{"compound": "Ge(111):Cl (one Cl atop each top-layer Ge atom) at an added Cl coverage of 4.8 per nm²", "system": "removal of one surface atom as GeCl4(g), cell area 1.25 nm²", "method": "RPBE//r2SCAN+rVV10", "remark": "not checked against measurements; a rebuilt layer, which a real surface needn't reach; an upper bound", "removal energy of the most easily removed site found, with surface species providing any ligands [eV]": 0.80}
{"compound": "hydroxylated α-Al2O3(1-102), with 4.1 terminal OH and 4.1 bridging OH per nm², after adsorbing 6.6 HCl per nm²", "system": "removal of one surface atom as AlCl3(g), cell area 1.22 nm²", "method": "HSE06//r2SCAN+rVV10", "remark": "not checked against measurements; a rebuilt layer, which a real surface needn't reach; an upper bound; the starting surface has a lower form", "removal energy of the most easily removed site found, with surface species providing any ligands [eV]": 1.29}
{"compound": "4H-polytype SiC(000-1) with a single H on each top C atom, after it has adsorbed 2.0 H per nm²", "system": "removal of one surface atom as CH4(g), cell area 0.98 nm²", "method": "HSE06//r2SCAN+rVV10", "remark": "not checked against measurements; a rebuilt layer, which a real surface needn't reach; an upper bound; on the hexagonally stacked one of this polytype's two terraces", "removal energy of the most easily removed site found, with surface species providing any ligands [eV]": 2.51}
{"compound": "aluminum (110) surface, bare before adsorption, with 6.7 × 10¹⁴ I atoms/cm² adsorbed", "system": "removal of one surface atom as AlI3(g), cell area 0.90 nm²", "method": "RPBE//r2SCAN+rVV10", "remark": "not checked against measurements; an upper bound", "removal energy of the most easily removed site found, with surface species providing any ligands [eV]": -0.13}